Computed values

* aqueous [Sn(C5H7O2)(H2O)2]⁺, seesaw, singlet, ligand bound by 2 carbonyl O; ligand, in any protonation state: acetylacetonate: B3LYP-D4/C-PCM with 12 explicit outer waters mean bond length from Sn to the ligand's carbonyl O 2.194 Å, mean bond length from Sn to water 2.513 Å, number of hydrogen bonds donated to the outer waters 4, number of hydrogen bonds accepted from the outer waters 3